{"formula": "Ag2F8Rh", "sg": "C2/m", "xc": "r2SCAN", "elastic stiffness constant C44 [GPa]": 5.7, "elastic stiffness constant C55 [GPa]": 7.7, "elastic stiffness constant C66 [GPa]": 7.4, "elastic stiffness constant C15 [GPa]": 16.6, "elastic stiffness constant C25 [GPa]": 3.9, "elastic stiffness constant C35 [GPa]": 7.7}
{"formula": "delafossite CuO2Y", "sg": "R-3m", "xc": "r2SCAN", "elastic stiffness constant C11 [GPa]": 192, "elastic stiffness constant C12 [GPa]": 68.3, "elastic stiffness constant C13 [GPa]": 93.2, "elastic stiffness constant C33 [GPa]": 288, "elastic stiffness constant C44 [GPa]": 14.5, "elastic stiffness constant C14 [GPa]": -2.1}
{"formula": "FeHfIr4Zn2", "sg": "P4/mmm", "xc": "r2SCAN", "elastic stiffness constant C11 [GPa]": 394, "elastic stiffness constant C12 [GPa]": 122, "elastic stiffness constant C13 [GPa]": 197, "elastic stiffness constant C33 [GPa]": 330, "elastic stiffness constant C44 [GPa]": 137, "elastic stiffness constant C66 [GPa]": 73.5}
{"formula": "LaPdPtSi2", "sg": "P4/nmm", "xc": "r2SCAN", "elastic stiffness constant C11 [GPa]": 234, "elastic stiffness constant C12 [GPa]": 76.4, "elastic stiffness constant C13 [GPa]": 115, "elastic stiffness constant C33 [GPa]": 207, "elastic stiffness constant C44 [GPa]": 74.5, "elastic stiffness constant C66 [GPa]": 42.7}
{"formula": "K2MoS4", "sg": "Pnma", "xc": "r2SCAN+rVV10", "elastic stiffness constant C44 [GPa]": 7.0, "elastic stiffness constant C55 [GPa]": 10.0, "elastic stiffness constant C66 [GPa]": 8.7}
{"formula": "LaMg4Ni2", "sg": "P42/mnm", "xc": "r2SCAN", "elastic stiffness constant C11 [GPa]": 91.9, "elastic stiffness constant C12 [GPa]": 33.2, "elastic stiffness constant C13 [GPa]": 50.4, "elastic stiffness constant C33 [GPa]": 59.0, "elastic stiffness constant C44 [GPa]": 35.8, "elastic stiffness constant C66 [GPa]": 25.0}
{"formula": "Ni2PdSi4", "sg": "R-3m", "xc": "r2SCAN", "elastic stiffness constant C11 [GPa]": 258, "elastic stiffness constant C12 [GPa]": 156, "elastic stiffness constant C13 [GPa]": 86.4, "elastic stiffness constant C33 [GPa]": 359, "elastic stiffness constant C44 [GPa]": 72.1, "elastic stiffness constant C14 [GPa]": 9.5}
{"formula": "BiTeTi3", "sg": "P21/m", "xc": "r2SCAN", "elastic stiffness constant C46 [GPa]": 1.6}
{"formula": "C16H12FeN6S4", "sg": "P21/c", "xc": "r2SCAN+rVV10", "elastic stiffness constant C44 [GPa]": 9.7, "elastic stiffness constant C55 [GPa]": 10.2, "elastic stiffness constant C66 [GPa]": 8.5, "elastic stiffness constant C15 [GPa]": 2.4, "elastic stiffness constant C25 [GPa]": -2.0, "elastic stiffness constant C35 [GPa]": 2.8}
{"formula": "GaNbO5Sr", "sg": "C2/c", "xc": "r2SCAN", "elastic stiffness constant C46 [GPa]": 26.7}
{"formula": "Br4OsY4", "sg": "C2/c", "xc": "r2SCAN+rVV10", "elastic stiffness constant C44 [GPa]": 18.5, "elastic stiffness constant C55 [GPa]": 21.4, "elastic stiffness constant C66 [GPa]": 35.7, "elastic stiffness constant C15 [GPa]": -5.1, "elastic stiffness constant C25 [GPa]": 1.8, "elastic stiffness constant C35 [GPa]": -1.7}
{"formula": "TcC4H6S4", "sg": "C2/m", "xc": "r2SCAN+rVV10", "elastic stiffness constant C11 [GPa]": 30.6, "elastic stiffness constant C12 [GPa]": 7.8, "elastic stiffness constant C13 [GPa]": 13.2, "elastic stiffness constant C22 [GPa]": 17.7, "elastic stiffness constant C23 [GPa]": 7.5, "elastic stiffness constant C33 [GPa]": 26.0}
{"formula": "P4ScY2Zr", "sg": "P2/m", "xc": "r2SCAN", "elastic stiffness constant C11 [GPa]": 198, "elastic stiffness constant C12 [GPa]": 51.4, "elastic stiffness constant C13 [GPa]": 67.4, "elastic stiffness constant C22 [GPa]": 199, "elastic stiffness constant C23 [GPa]": 67.2, "elastic stiffness constant C33 [GPa]": 185}
{"formula": "Se5Si2Sr2", "sg": "P21/c", "xc": "r2SCAN+rVV10", "elastic stiffness constant C44 [GPa]": 24.8, "elastic stiffness constant C55 [GPa]": 30.0, "elastic stiffness constant C66 [GPa]": 17.8, "elastic stiffness constant C15 [GPa]": 3.4, "elastic stiffness constant C25 [GPa]": 0.1, "elastic stiffness constant C35 [GPa]": 6.5}
{"formula": "Sc6RuPt5", "sg": "Cmmm", "xc": "r2SCAN", "elastic stiffness constant C11 [GPa]": 224, "elastic stiffness constant C12 [GPa]": 98.8, "elastic stiffness constant C13 [GPa]": 138, "elastic stiffness constant C22 [GPa]": 214, "elastic stiffness constant C23 [GPa]": 140, "elastic stiffness constant C33 [GPa]": 176}
{"formula": "CaZn2Bi2", "sg": "P-3m1", "xc": "r2SCAN+rVV10", "elastic stiffness constant C11 [GPa]": 82.2, "elastic stiffness constant C12 [GPa]": 32.6, "elastic stiffness constant C13 [GPa]": 25.7, "elastic stiffness constant C33 [GPa]": 73.6, "elastic stiffness constant C44 [GPa]": 0.4, "elastic stiffness constant C14 [GPa]": -2.0}
{"formula": "C10H10N6", "sg": "P-1", "xc": "r2SCAN+rVV10", "elastic stiffness constant C45 [GPa]": 0.6, "elastic stiffness constant C46 [GPa]": -1.4, "elastic stiffness constant C56 [GPa]": -1.6}
{"formula": "Al3Pt2Sr", "sg": "C2/m", "xc": "r2SCAN", "elastic stiffness constant C44 [GPa]": 50.3, "elastic stiffness constant C55 [GPa]": 37.1, "elastic stiffness constant C66 [GPa]": 51.1, "elastic stiffness constant C15 [GPa]": 11.0, "elastic stiffness constant C25 [GPa]": -9.0, "elastic stiffness constant C35 [GPa]": -8.0}
{"formula": "As2SeTeY4", "sg": "P2/m", "xc": "r2SCAN+rVV10", "elastic stiffness constant C11 [GPa]": 144, "elastic stiffness constant C12 [GPa]": 39.2, "elastic stiffness constant C13 [GPa]": 54.6, "elastic stiffness constant C22 [GPa]": 144, "elastic stiffness constant C23 [GPa]": 54.3, "elastic stiffness constant C33 [GPa]": 121}
{"formula": "Ca2HfTaAs4", "sg": "P2/m", "xc": "r2SCAN", "elastic stiffness constant C44 [GPa]": 70.8, "elastic stiffness constant C55 [GPa]": 71.0, "elastic stiffness constant C66 [GPa]": 59.0, "elastic stiffness constant C15 [GPa]": -24.5, "elastic stiffness constant C25 [GPa]": 24.9, "elastic stiffness constant C35 [GPa]": 0.2}
{"formula": "Al5ScTi2", "sg": "I4/mmm", "xc": "r2SCAN", "elastic stiffness constant C11 [GPa]": 192, "elastic stiffness constant C12 [GPa]": 63.9, "elastic stiffness constant C13 [GPa]": 58.1, "elastic stiffness constant C33 [GPa]": 196, "elastic stiffness constant C44 [GPa]": 95.7, "elastic stiffness constant C66 [GPa]": 85.3}
{"formula": "MnO3Si", "sg": "P21/c", "xc": "r2SCAN+U", "elastic stiffness constant C11 [GPa]": 204, "elastic stiffness constant C12 [GPa]": 88.8, "elastic stiffness constant C13 [GPa]": 76.1, "elastic stiffness constant C22 [GPa]": 127, "elastic stiffness constant C23 [GPa]": 43.1, "elastic stiffness constant C33 [GPa]": 119}
{"formula": "MoTa", "sg": "P4/nmm", "xc": "r2SCAN", "elastic stiffness constant C11 [GPa]": 410, "elastic stiffness constant C12 [GPa]": 153, "elastic stiffness constant C13 [GPa]": 156, "elastic stiffness constant C33 [GPa]": 395, "elastic stiffness constant C44 [GPa]": 64.8, "elastic stiffness constant C66 [GPa]": 62.2}
{"formula": "CoHo2In8", "sg": "P4/mmm", "xc": "r2SCAN", "elastic stiffness constant C11 [GPa]": 121, "elastic stiffness constant C12 [GPa]": 39.3, "elastic stiffness constant C13 [GPa]": 40.8, "elastic stiffness constant C33 [GPa]": 120, "elastic stiffness constant C44 [GPa]": 31.3, "elastic stiffness constant C66 [GPa]": 39.9}